DFT results

Crystal, System, Functional, Remark, Result
gaseous ZrO(OH), name: hydroxooxozirconium, r²SCAN-D4//ωB97X-D3(BJ), not checked against measurements, vertical ionization energy 6.75 eV; adiabatic ionization potential 6.70 eV; electron affinity at the fixed neutral geometry 0.89 eV; adiabatic electron affinity E_ea 0.96 eV; anion vertical detachment energy 0.97 eV
gaseous Mo(O)EtCl, name: chloro(ethyl)oxomolybdenum, B2GP-PLYP-D3(BJ)//ωB97X-D3(BJ), not checked against measurements; a ground state's spin is unsure, vertical ionization energy 7.53 eV; adiabatic ionization potential 7.40 eV; electron affinity at the fixed neutral geometry 0.44 eV; adiabatic electron affinity (anion optimises to a rearranged structure) 2.38 eV
gaseous NSi2H6, name: disilylaminyl radical, r²SCAN-D4//ωB97X-D3(BJ), not checked against measurements, vertical ionization energy 9.48 eV; IE_ad (rearranged cation structure) 6.02 eV; electron affinity at the fixed neutral geometry 2.31 eV; anion vertical detachment energy 3.23 eV
gaseous CoH(CO), name: carbonylhydridocobalt, ωB97M-V//ωB97X-D3(BJ), not checked against measurements, vertical ionization energy 8.71 eV
gaseous MoO2(NMe2)2, name: bis(dimethylamido)dioxomolybdenum, ωB97M-V//ωB97X-D3(BJ), not checked against measurements, vertical ionization energy 8.26 eV; adiabatic ionization potential 7.96 eV; adiabatic electron affinity E_ea 1.11 eV; anion vertical detachment energy 1.97 eV
gaseous AlH2(iBu), name: dihydrido(isobutyl)aluminium, r²SCAN-D4//ωB97X-D3(BJ), this method's mean absolute error is over its lab check's limit, vertical ionization energy 9.27 eV
gaseous ScO(OH), name: hydroxooxoscandium, B2GP-PLYP-D3(BJ)//ωB97X-D3(BJ), not checked against measurements, vertical ionization energy 9.72 eV; adiabatic ionization potential 8.94 eV; electron affinity at the fixed neutral geometry 0.89 eV; adiabatic electron affinity E_ea 1.02 eV; anion vertical detachment energy 1.05 eV
gaseous ZrF2(OH), name: difluoro(hydroxo)zirconium, CCSD(T)//ωB97X-D3(BJ), not checked against measurements, vertical ionization energy 7.60 eV; adiabatic ionization potential 7.37 eV; electron affinity at the fixed neutral geometry 0.78 eV; adiabatic electron affinity E_ea 0.85 eV; anion vertical detachment energy 1.15 eV
gaseous SCl2, name: sulfur dichloride, PBE0-D3(BJ)//ωB97X-D3(BJ), not checked against measurements, vertical ionization energy 9.44 eV; electron affinity at the fixed neutral geometry 0.42 eV; anion vertical detachment energy 3.59 eV
gaseous SbCl3(OH2), name: aquatrichloroantimony, CCSD(T)//ωB97X-D3(BJ), not checked against measurements, vertical ionization energy 10.27 eV; adiabatic ionization potential 9.65 eV; electron affinity at the fixed neutral geometry 0.25 eV; AEA (anion consists of loosely bound fragments) 1.91 eV; VDE of the anionic complex of weakly interacting fragments 3.95 eV
gaseous VI3, name: vanadium triiodide, B2GP-PLYP-D3(BJ)//ωB97X-D3(BJ), not checked against measurements; an electronic state is unsure, vertical ionization energy 8.01 eV; adiabatic electron affinity E_ea 3.34 eV
gaseous AlCl3(PH3), name: trichloro(phosphine)aluminium, ωB97M-V//ωB97X-D3(BJ), not checked against measurements, vertical ionization energy 11.03 eV; adiabatic electron affinity E_ea 0.66 eV; anion vertical detachment energy 1.95 eV
gaseous SiH2(SMe), name: dihydrido(methanethiolato)silicon, B2GP-PLYP-D3(BJ)//ωB97X-D3(BJ), not checked against measurements, vertical ionization energy 7.76 eV; adiabatic ionization potential 6.90 eV; electron affinity at the fixed neutral geometry 0.83 eV; adiabatic electron affinity E_ea 1.56 eV; anion vertical detachment energy 2.28 eV
gaseous BHMe, name: hydrido(methyl)boron, B2GP-PLYP-D3(BJ)//ωB97X-D3(BJ), not checked against measurements, vertical ionization energy 7.99 eV; adiabatic electron affinity E_ea -0.12 eV; anion vertical detachment energy 0.15 eV
gaseous TiCl3(OSiH3), name: trichloro(siloxo)titanium, r²SCAN-D4//ωB97X-D3(BJ), not checked against measurements, vertical ionization energy 10.62 eV; electron affinity at the fixed neutral geometry 1.34 eV; adiabatic electron affinity E_ea 2.04 eV; anion vertical detachment energy 2.57 eV
gaseous SeOBr, name: bromooxoselenium, r²SCAN-D4//ωB97X-D3(BJ), not checked against measurements, vertical ionization energy 9.40 eV; adiabatic ionization potential 9.37 eV; electron affinity at the fixed neutral geometry 1.69 eV